Calculated properties

formula, symmetry, system, functional, remark, result
Al2Dy2SrO7, I4/mmm, (001) surface plane, "HSE06, with the vacuum from r2SCAN", 4f levels left out, depth of the HSE06 conduction band minimum below the vacuum level 0.30 eV; HSE06 ionization potential of the most stable surface 5.82 eV
SrO2, I4/mmm, (001) surface plane, "HSE06, as a correction to r2SCAN", -, depth of the HSE06 conduction band minimum below the vacuum level 1.21 eV; HSE06 ionisation potential (IP) 5.89 eV
ZnErTlS3, R3m, (11-20) surface plane, "HSE06, as a correction to r2SCAN+rVV10", 4f levels left out, depth of the HSE06 conduction band minimum below the vacuum level 3.03 eV
Sc2DyK3O6, C2/m, (131) surface plane, "HSE06, as a correction to r2SCAN", 4f levels left out, depth of the HSE06 conduction band minimum below the vacuum level -0.48 eV; HSE06 ionization potential of the most stable surface 4.91 eV